First-principles data

formula & space group & system & theory & remark & result & expt. \\
\hline
Hf$_3$Co$_2$Cu & No. 123 & - & HSE06 & - & mean density of states in a window of roughly ±0.2 eV centred on E$_F$ 0.626 states/eV per atom & - \\
ZrNiCuSi$_2$ & No. 119 & - & PBEsol+DMFT & - & computed VBM–CBM gap 0.00 eV & - \\
Fe$_3$Co$_5$Pd$_2$ & No. 156 & Al-for-Fe substitution (site 3 of 3), x_Al = 16.7% & SOGGA & - & mean density of states in a window of roughly ±0.4 eV centred on E$_F$ 1.180 states/eV per atom; spin polarisation of the electronic states near the Fermi level -56.25 %; total magnetic moment per cell 30.46 μ_B; largest local magnetic moment (spin contribution) 2.724 μ_B & - \\
Sr$_2$Zr$_3$O$_8$ & No. 12 & (1 1 0) facet, d$_{slab}$ = 5.6 Å & HSE06 & - & average nearest-neighbor distance ⟨d$_{NN}$⟩ 2.046 Å; film thickness t from the outermost nuclear positions 4.360 Å; shortest interatomic distance 1.862 Å & - \\
CsScMnBr$_6$ & No. 149 & (11$\bar{2}$0) facet, d$_{slab}$ = 10.2 Å & PBEsol & - & largest local magnetic moment (spin contribution) 4.440 μ_B & - \\
zinc orthosilicate phase II & - & Se-for-Si substitution, 1/6 substitution & mBEEF & doubtful: it includes the strain energy of another functional's geometry & substitution energy 8.87 eV & - \\
RhHg$_2$ & No. 123 & neutral missing Rh atom, periodic cell with 24 atoms & LDA & - & mean density of states in a window of roughly ±0.4 eV centred on E$_F$ 0.422 states/eV per atom & - \\
MgTiPd & No. 129 & neutral missing Mg atom, periodic cell with 54 atoms & r2SCAN+rVV10 & - & mean density of states in a window of roughly ±0.4 eV centred on E$_F$ 0.524 states/eV per atom & - \\
CdSnPSb & No. 1 & - & rev-vdW-DF2 & - & computed energy gap between occupied and unoccupied states 0.074 eV & - \\
Y$_3$GaSe$_2$ & No. 71 & (0 1 0) facet, d$_{slab}$ = 5.7 Å & r2SCAN+rVV10 & doubtful & work function Φ 3.32 eV & - \\
In$_2$TeS$_4$ & No. 87 & (1 0 0) facet, d$_{slab}$ = 7.3 Å & HSE06 & - & EA 3.84 eV & - \\
CdZnS$_2$ & No. 26 & (1 1 0) facet, d$_{slab}$ = 6.8 Å & N12 & doubtful: it includes the strain energy of another functional's geometry & γ$_{surf}$ 0.30 J/m² & - \\
trilead tetraoxide & No. 135 & - & TASK & - & computed width of the largest electronic gap close to E$_F$ 2.039 eV; computed energy gap between occupied and unoccupied states 2.039 eV & band gap = 2.25 eV (red lead) \\
TaMo$_2$CN$_2$ & No. 187 & - & HSE06 & doubtful: it includes the strain energy of another functional's geometry & ΔE$_f$ -0.63 eV/atom & - \\
Na2CdBr2Cl2 & Cmmm & - & SCAN+rVV10 & - & computed VBM–CBM gap 3.65 eV & - \\
Ir4Al & - & (100) film, about 9 Å thick ({310} on the underlying cubic axes), with Cu for the outermost Ir & HSE12s & - & computed VBM–CBM gap 0.00 eV & - \\
Zn$_4$S$_3$Te & No. 160 & (11$\bar{2}$0) facet, d$_{slab}$ = 9.8 Å & r2SCAN+D3(BJ)-ATM & - & EA 3.39 eV & - \\
AgH$_3$NBr & No. 11 & - & HSE06 & - & ΔE$_f$ -0.45 eV/atom & - \\
Hf$_2$Sn$_2$S$_5$Se$_3$ & No. 6 & As-for-S substitution (site 2 of 5), 1/10 substitution & HSE06+D3(BJ) & doubtful: it includes the strain energy of another functional's geometry & substitution energy 3.19 eV & - \\
Cd5Zn2STe6 & P1 & neutral S interstitial, 28-atom cell & HSE06 & - & computed width of the largest electronic gap close to E$_F$ 1.405 eV; computed energy gap between occupied and unoccupied states 1.405 eV & - \\
SrCa$_2$YPt & No. 123 & - & HSE06 & - & mean density of states in a window of roughly ±0.4 eV centred on E$_F$ 0.648 states/eV per atom & - \\
1T-ZrTe2 & P-3m1 & Pb substituting for Zr, 5.56% Pb & MS-B86bl & - & mean density of states in a window of roughly ±0.4 eV centred on E$_F$ 0.305 states/eV per atom & - \\
MgRuRhSi & No. 216 & (1 1 0) facet, d$_{slab}$ = 6.3 Å & r2SCAN & doubtful & mean density of states in a window of roughly ±0.2 eV centred on E$_F$ 0.557 states/eV per atom & - \\
HfFePd$_6$ & No. 194 & - & PBEsol & - & mean density of states in a window of roughly ±0.4 eV centred on E$_F$ 0.610 states/eV per atom; spin polarisation of the electronic states near the Fermi level -28.07 %; largest local magnetic moment (spin contribution) 3.393 μ_B & - \\